Simulation summary

orthorhombic La3Ru(011) surface (space group Pnma) by DFT-r2SCAN => electron work function 2.58 eV
cubic BHfRh3(111) surface (space group Pm-3m) by DFT-PBEsol => electron work function 5.07 eV
ScFe2SiC (space group Cmcm), (102) surface by DFT-r2SCAN => electron work function 4.34 eV
orthorhombic Ta3W(015) surface (space group Immm) by DFT-r2SCAN => electron work function 4.07 eV